First-principles data

According to r2SCAN+rVV10, Ba2Ga (#62) (remark: the magnetic order is undecided) has a magnetic moment of 0.15 μ_B/atom.
According to r²SCAN, Nb3AsS3 (#176) has a magnetic moment of 0.00 μ_B/atom.
According to r²SCAN, W5Ge3 (I-4m2) has a magnetic moment of 0.00 μ_B/atom.
At the r²SCAN level, CsLiBa2TiNb2O10 (#129) shows a magnetic moment of 0.00 μ_B/atom.